intermediate in the aqueous cleavage of the Si-Si bond of Si(SiH3)2(OH)-SiH3 (a cluster model of silicon) by HF, 2 further explicit waters, etchant at 1 mol/L, associative path; at this point: adduct by ωB97M-V/SMD//B3LYP-D4 -> Si-Si Wiberg bond order (bond to the leaving group) 0.93, intrinsic atomic orbital partial charge on the central silicon atom 0.74 e, net atomic charge of the leaving Si from IAO population analysis 0.32 e, WBI(Si–F, new bond) 0.34
gaseous SiF3(OAc), name: (acetato)trifluorosilane by ωB97X-D3(BJ) -> zero-point vibrational energy 1.693 eV
Al3O3N in the amorphous state, one He atom, at the minimum-energy site of one simulation cell, centre 2.26 Å from the closest atom of the guest-free glass, closest contact He···O = 2.33 Å by rev-vdW-DF2 on r²SCAN+rVV10 geometries (remark: not checked against measurements; a learned potential made the glass) -> E(host + dissolved gas) − E(host) − E(free gas) 0.51 eV
gaseous TeOF2, name: difluorooxotellurium by CCSD(T)//ωB97X-D3(BJ) (remark: not checked against measurements) -> vertical ionization potential 11.65 eV, adiabatic ionization potential 11.16 eV, vertical first electron affinity 0.53 eV, vertical photodetachment energy of the anion 3.35 eV
a-TiO2 (4.1 OH/nm²), reaction O-H* + MoO2Cl2 → O-MoO2Cl* + HCl at a full inhibitor layer of ethanol (bound by EtOH + OH* → C2H5O* + H2O; 4.1 per nm²), less one molecule per cell,, surface cell area 1.46 nm² by r²SCAN+rVV10 (remark: not checked against measurements; one patch of a glass that a learned potential made) -> overall energy change of reaction from isolated reactants to isolated products 0.24 eV
the gas-phase dissociative electron attachment e⁻ + Mo(NtBu)2(OH) → Mo(NtBu)(OH) + NtBu⁻ by r²SCAN-D4//ωB97X-D3(BJ) (remark: not checked against measurements) -> 0 K thermochemical threshold energy 4.15 eV
gas-phase reaction Al(CH3CH(CH3)O)(N(CH3)2)2 → Al(CH3CH(CH2)O)(N(CH3)2) + HN(CH3)2 by transition-state theory on ωB97M(2)//PBE0-D3(BJ) with Lindemann falloff (remark: the same calculation in ωB97M-V missed its lab check on main-group rates; the saddle lies below the separated products) -> log10 of the rate constant in s⁻¹ at 300 °C in 100 Pa of N2 -2.9
gas-phase dissociative ionization e⁻ + AlH(OMe)2 → AlH(OMe) + OCH3⁺ (rearranged) + 2 e⁻ by PBE0-D3(BJ)//ωB97X-D3(BJ) (remark: not checked against measurements) -> 0 K thermochemical threshold energy 11.98 eV
Al(CH3)F2 adsorbed on Al-terminated Al3Ta(110) by rev-vdW-DF2 -> change in zero-point energy upon adsorption 0 eV, net atoms-in-molecules (AIM) charge of the adsorbate -0.82 e, work function shift on adsorption at 1 adsorbate per 1.4 nm² 0.20 eV, largest harmonic frequency of the adsorbed species 2994 1/cm
the gas-phase reaction Li(OiPr) → LiH + Me2CO by ωB97M-V//PBE0-D3(BJ) (remark: not checked against measurements) -> enthalpy change of the reaction at 298 K 187.4 kJ/mol, reaction Gibbs free energy at 298 K and 1 bar 144 kJ/mol, reaction Gibbs free energy at 500 K and 1 bar 115 kJ/mol, reaction Gibbs free energy at 700 K and 1 bar 86 kJ/mol
gas-phase oxidative addition MoCp2 + H2O → MoHCp2(OH) by ωB97M-V//ωB97X-D3(BJ) (remark: this method missed its lab check on activation energies) -> transition-state enthalpy relative to the separated reactants at 298 K for the triplet pathway 153.4 kJ/mol
reaction CO2* → CO* + O* on Al/Ni-terminated NiAl(110) precovered with 8.5 CO per nm², supercell area of 0.94 nm² by harmonic transition-state theory on rev-vdW-DF2 (remark: this method missed its lab check on clean surfaces' barriers; the surface itself rearranges) -> log10 of the forward rate constant in s⁻¹ at 200 °C 1.0, log10 of the forward rate constant in s⁻¹ at 300 °C 2.7, log10 of the forward rate constant in s⁻¹ at 400 °C 3.9, log10 k_b (s⁻¹ per site, unit coverages) at 300 °C 1.3, base-10 logarithm of the reaction probability per incident gas molecule at 300 °C, if not blocked by the layer -10.0
low-k organosilicate glass (SiCOH) with a 1:3 CH3:Si ratio (Si30C10O55H30 supercell), reaction Si-O + HF → Si-F + H-O of one molecule with one Si-O bond, for one 1.64 Å Si–O bond selected for low transition-state energy, attacked Si coordinated by 3 O and 1 C, leaving O by 2 Si, Si–O–Si angle 124° by PBE0-D3(BJ) on r²SCAN+rVV10 geometries (remark: not checked against measurements; the glass is a bond-switching model) -> energy of the unreacted molecule adjacent to the bond vs. the isolated molecule and guest-free glass -0.35 eV
the reaction CHNH2* → CHNH* + H* on Ru(0001) by rev-vdW-DF2 -> N–H distance in the transition state, breaking bond 1.33 Å, ν_imag of the transition state (magnitude, slab frozen) 1186 1/cm, net atomic Bader charges summed over the adsorbate in the transition state -0.35 e, ZPE correction to the forward barrier -0.18 eV
SiCl3N(CH3)2(a) → N(CH3)2(a) + SiCl3(a) at the Si-terminated CoSi2(111) surface by optB88-vdW//rev-vdW-DF2 (remark: not checked against measurements) -> ΔE of reaction with adsorbates at infinite separation -0.64 eV
fluorinated (-111) facet of m-HfO2 (θ_F = 18.3 nm⁻²), surface Hf atom (bonded to 3 O and 4 F; 2.2 Å below the surface's top heavy atom; one of 3 alike) by HSE06 ΔSCF on r²SCAN+rVV10 geometries (remark: its lab check passed, but had no case like this; the surface is metastable, as it has a lower form; its calibration, in a metal, may not carry over; less sure for a transition metal in a compound) -> Hf 4f7/2 BE (vs. E_vac, one-point calibration to experiment) 24.86 eV